{"compound": "Ta3Ru", "space_group": "P4/mmm", "method": "r2SCAN", "bulk modulus B [GPa]": 241}
{"compound": "TaB2(10-12) deposited on BaTe(100)", "method": "r2SCAN+rVV10 with HSE06 band edges", "remark": "this method failed a lab check: a barrier's change between two metals on one substrate", "ΦBn [eV]": 0.264, "ΦBp [eV]": 1.78}
{"compound": "Cr2AlC(0001) deposited on hexagonal Si3N4(0001)", "method": "r2SCAN+rVV10 with HSE06 band edges", "remark": "this method failed a lab check: a barrier's change between two metals on one substrate", "ΦBn [eV]": 3.94, "ΦBp [eV]": 1.85}
{"compound": "I solute in Al at 600 K", "method": "r2SCAN", "ΔG_seg (bulk → GB) [eV]": -1.79, "segregation energy at the most favourable site [eV]": -2.25, "volume increase per atom of solute in solid solution [Å³]": 18.7}
{"compound": "PbF2(110)/AgAlSe2(101)", "method": "r2SCAN+rVV10 with HSE06 band edges", "valence band offset Ev(PbF2) − Ev(AgAlSe2) [eV]": -2.62, "conduction band offset Ec(PbF2) − Ec(AgAlSe2) [eV]": 0.492}
{"compound": "NaCl(100)/As2Te3(001), coincidence cell 2", "method": "r2SCAN+rVV10 with HSE06 band edges", "valence band offset Ev(NaCl) − Ev(As2Te3) [eV]": -2.80, "conduction band offset Ec(NaCl) − Ec(As2Te3) [eV]": 3.22}
{"compound": "P42/mnm RuO2(100) on P3221 SiO2(10-10)", "method": "r2SCAN+rVV10 with HSE06 band edges", "remark": "this method failed a lab check: a barrier's change between two metals on one substrate", "ΦBn [eV]": 4.54, "ΦBp [eV]": 3.32}
{"compound": "monolayer PtSTe stacked on monolayer PtSeS", "method": "HSE06 with r2SCAN's spin-orbit shift", "calculated Eg(PtSeS) [eV]": 2.11, "calculated Eg(PtSTe) [eV]": 1.23}
{"compound": "InxAl1−xN (x = 0.25)/AlxGa1−xN (x = 0.625), strained to GaN (10−10)", "method": "HSE06 + SOC", "remark": "this method failed a lab check: barrier for holes", "valence band offset Ev(In0.25Al0.75N) − Ev(Al0.625Ga0.375N) [eV]": 0.145}
{"compound": "Nb3Te(110)/Ta2O5(100) interface", "method": "r2SCAN+rVV10", "shortest film–substrate distance [Å]": 2.12, "interface dipole Δ [eV]": -0.907}
{"compound": "Cd3Zn13O2S14", "space_group": "P-4m2", "method": "derived from HSE06 and from an estimate of the branch point (r2SCAN)", "shifted BPE referenced to the bottom of the conduction band [eV]": 0.34}
{"compound": "Y3NiIr2Al3", "space_group": "P-62m", "method": "r2SCAN", "mass density [g cm⁻³]": 7.85, "cohesive energy Ec [eV/atom]": 5.51, "density of states at the Fermi level [per eV per atom]": 0.582}
{"compound": "GaAs(100)/Cu2CdGeSe4(001) interface", "method": "r2SCAN+rVV10", "separation work [J/m²]": 1.21, "shortest film–substrate distance [Å]": 2.34, "interface dipole Δ [eV]": 0.594}
{"compound": "Pd(100)/VB(010) interface", "method": "r2SCAN+rVV10", "separation work [J/m²]": 5.15, "shortest film–substrate distance [Å]": 2.35, "contact potential [eV]": 1.27}
{"compound": "ZnxCd1−xSe (x = 0.375)/Zn0.4375Cd0.125Mg0.4375Se, strained to Zn0.625Cd0.375Se (001)", "method": "HSE06 + SOC", "conduction band offset Ec(Zn0.4375Cd0.125Mg0.4375Se) − Ec(Zn0.375Cd0.625Se) [eV]": 0.618, "valence band offset Ev(Zn0.375Cd0.625Se) − Ev(Zn0.4375Cd0.125Mg0.4375Se) [eV]": 0.394, "calculated Eg(Zn0.375Cd0.625Se) [eV]": 1.60, "calculated Eg(Zn0.4375Cd0.125Mg0.4375Se) [eV]": 2.61}
{"compound": "Y3MgWRh4", "space_group": "I4mm", "method": "r2SCAN", "bulk modulus B [GPa]": 119}
{"compound": "SrS(100)/MgTe2O5(010) interface", "method": "r2SCAN+rVV10", "separation work [J/m²]": 0.663, "shortest film–substrate distance [Å]": 2.44, "interface dipole Δ [eV]": -0.870}
{"compound": "TiTe2(0001)/cubic ZnS(111)A interface", "method": "r2SCAN+rVV10", "remark": "this method failed a lab check: work of separation", "separation work [J/m²]": 0.440}
{"compound": "4H SiC(0001)A/HfS2(0001) interface", "method": "r2SCAN+rVV10", "separation work [J/m²]": 1.17, "shortest film–substrate distance [Å]": 1.73, "interface dipole Δ [eV]": -0.406}
{"compound": "Ta4AlC3(0001) deposited on hexagonal BN(0001)", "method": "r2SCAN+rVV10 with HSE06 band edges", "remark": "this method failed a lab check: a barrier's change between two metals on one substrate", "ΦBn [eV]": 2.41, "ΦBp [eV]": 3.10}
{"compound": "Cmcm NiB(110) on P4/nmm WO3(001)", "method": "r2SCAN+rVV10", "shortest film–substrate distance [Å]": 1.40, "interface dipole Δ [eV]": -1.58}
{"compound": "RuAl(110)/rhombohedral perovskite-type LaAlO3(11−20) interface", "method": "r2SCAN+rVV10 with HSE06 band edges", "ΦBn [eV]": 1.51}
{"compound": "NaCl(100)/Sm2O2Te(103), coincidence cell 2", "method": "r2SCAN+rVV10 with HSE06 band edges", "remark": "4f levels left out", "valence band offset Ev(NaCl) − Ev(Sm2O2Te) [eV]": -3.83, "conduction band offset Ec(NaCl) − Ec(Sm2O2Te) [eV]": 0.827}
{"compound": "Hf3InC2", "space_group": "P6_3/mmc", "method": "r2SCAN", "formation energy per atom [eV/atom]": -0.9}